Calculated properties

With hybrid DFT (HSE06), we obtain for the P interstitial in Si₂ON₂ (disilicon dinitride oxide) [Cmc2₁] a nearest-neighbour P–Si distance, charge state -3 of 2.07 Å.